Calculated properties

| Crystal | Case | Method | d_min(Ta–F), q = +2 [Å] | Δr(Ta) from the lattice site, q = +2 [Å] | d_min(Ta–F), q = +1 [Å] | Δr(Ta) from the lattice site, q = +1 [Å] | d_min(Ta–F), q = 0 [Å] | Δr(Ta) from the lattice site, q = 0 [Å] |
|---|---|---|---|---|---|---|---|---|
| rhombohedral AlF₃ | Ta incorporated on the Al sublattice | DD-RSH-CAM | 1.87 | 0.00 | 1.92 | 0.01 | 2.01 | 0.01 |